| formula | space group | functional | remark | formation energy from the elements [eV atom⁻¹] |
|---|---|---|---|---|
| Ru2FeSn | Fm-3m | LDA | - | 0.07 |
| Sr2MgGe2O7 | P-421m | PBEsol+D3 | doubtful: it includes the strain energy of another functional's geometry | -2.48 |
| CsCl-type InRh | Pm-3m | vdW-DF-C09 | - | -0.39 |
| yavapaiite-type BaGeP2O8 | C2/m | LAK | doubtful: it includes the strain energy of another functional's geometry | -2.64 |